| formula | functional | minimum bond length from adsorbed-species carbon to surface rhodium [Å] | maximum C–H bond distance in the adsorbate [Å] | longest intra-adsorbate C-C bond length [Å] |
|---|---|---|---|---|
| CHCHCCH adsorbed on Rh(211) | rev-vdW-DF2 | 2.00 | 1.12 | 1.44 |